Computed values

Experimentally, PbSe (Fm-3m) has a zone-centre TO phonon of 44 cm⁻¹ (NaCl type, 77 K). Within PET-OMAD-S (machine-learned potential), B1 lead selenide (remark: without LO-TO splitting) is found to have a maximum zone-center phonon frequency (no LO-TO splitting) of 50 cm^-1. hcp Al (P63/mmc) (+2.4% shear strain between [1-100] and [0001]) was studied in HSE06 hybrid DFT, where its density of states within about 0.2 eV of the Fermi energy equals 0.371 states/eV per atom, its average v$_F$ equals 16.32 10⁵ m/s, its strain energy per atom equals 0.772 meV/atom and its shearing stress (τ) equals 0.281 GPa.